Computed values

| crystal | case | theory | remark | initial-state O 1s core-level shift (CLS) from the mean O binding energy in the defect-free film [eV] | O 1s binding energy shift without final-state effects, relative to the same atom in the absence of the defect [eV] |
|---|---|---|---|---|---|
| amorphous InGaZnO4 quenched at 270 K/ps | O atom (bonded to 1 In, 1 Ga and 1 Zn; 3.29 Å from the defect) at interstitial H (charge +1; as a hydroxyl; nearest metals Ga at 2.5 Å, Ga at 2.6 Å, Ga at 2.7 Å, In at 2.8 Å and Zn at 2.8 Å) | r2SCAN | not checked against measurements; a learned potential made the glass; without the cell's charged background, about 0.2 eV higher per unit of positive charge; with the core hole its sign may differ | -0.16 | 0.04 |